Computed values

vacuum-separated ZrO₂ (101) slab containing 6 cation planes and constructed from the tetragonal structure (space group P42/nmc), indexed on a 3.6 × 3.6 × 5.2 Å cell, 2 H₂O adsorbed on each face, 1 Sr substituting for Zr and 1 O vacancy per 45 Å² cell, dopants in the central layers / r²SCAN on r²SCAN+rVV10 geometries (remark: not checked against measurements; includes a rearrangement of a face; sensitive to the arrangement of H) / absolute change on doping in the vacuum-level difference between the two faces: 0.13 eV